DFT results

We ran optB88-vdW//rev-vdW-DF2 on the reaction cyclo[CCH2CH2CHCCH2CHCH]* + O* → cyclo[CCH2CHCHCCH2CHCH]* + OH* on Rh(100) (remark: the same calculation in rev-vdW-DF2 missed its lab check) and found that its activation energy relative to the separately adsorbed reactants is 1.15 eV.
When the reaction MoO$_2$I$_2$* + H* → MoO$_2$I* + HI* on Mo(321) precovered with 10.8 H per nm² (periodic surface cell of 1.11 square nanometres) is calculated with rev-vdW-DF2 (remark: this method missed its lab check on clean surfaces' barriers; the layer rearranges into a higher form than its reference, and a lower one may exist; it may split as it lands; the path's real top is probably higher; only an estimate, as no saddle converged), the activation energy relative to the separately adsorbed reactants is 2.21 eV.
We ran optB88-vdW//rev-vdW-DF2 on the reaction Ir(EtCp)* + H* → Ir* + EtCpH* on Ir(100) (EtCpH: 1-ethylcyclopentadiene) (remark: the same calculation in rev-vdW-DF2 missed its lab check; only an estimate, as no saddle converged) and found that its activation energy relative to the separately adsorbed reactants is 2.85 eV.
When the reaction TiI4* + Al* → TiI3* + AlI* on Al-terminated Al3Ti(110) precovered with 17.1 Al per nm² (1.4 nm² cell) is calculated with RPBE//rev-vdW-DF2 (remark: an adsorbed state may be short-lived; it may split as it lands; the surface itself rearranges; the layer rearranges into a higher form than its reference, and a lower one may exist; only an estimate, as no saddle converged; the top lies below the separated reactants or products), the activation energy relative to the separately adsorbed reactants is -0.05 eV.
When the reaction Mo(N(CH3)2)4* + H* → Mo(N(CH3)2)3* + HN(CH3)2* on Mo/Si-terminated tetragonal MoSi2(110) is calculated with RPBE//rev-vdW-DF2 (remark: the saddle is only one stage's, and another may be higher; DFT didn't follow the whole path), the activation energy relative to the separately adsorbed reactants is 1.21 eV.
When the surface step Al(CH$_3$CH(CH$_2$)CH$_3$)* + H* → Al* + CH$_3$CH(CH$_3$)CH$_3$* on the Al-terminated NiAl(100) surface is calculated with RPBE//rev-vdW-DF2, the activation energy relative to the separately adsorbed reactants is 1.93 eV.
We ran RPBE//rev-vdW-DF2 on the reaction Ru(CH2CHCH2)2(cod)* + O* → Ru(CH2CHCH2)(CH2CHCH)(cod)* + OH* on Ru(0001) precovered with 7.5 O per nm² (1.59 nm² cell, cod: 1,5-cyclooctadiene) and found that its activation energy relative to the separately adsorbed reactants is 1.39 eV.
When the surface reaction of adsorbed Al(CH$_3$)$_2$ClI with adsorbed Cu, giving adsorbed Al(CH$_3$)ClI and Cu(CH$_3$), on the mixed Al/Cu-terminated (001) face of η2-CuAl with axes ordered b < c < a is calculated with optB88-vdW//rev-vdW-DF2 (remark: the same calculation in rev-vdW-DF2 missed its lab check), the activation energy relative to the separately adsorbed reactants is 1.28 eV.